## MoAgGa2 (P4/mmm, tetragonal)
r²SCAN results
volume: 15 Å³ per atom

## Ag2HgSiTe4 (Pmn21, orthorhombic)
PBEsol results
volume: 31 Å³ per atom

## BaNiPF (P4/nmm, tetragonal)
PET-MAD-S 1.6 (machine-learned potential) results
volume: 19 Å³ per atom

## BeCN2 (I-4m2, tetragonal)
r²SCAN results
volume: 9 Å³ per atom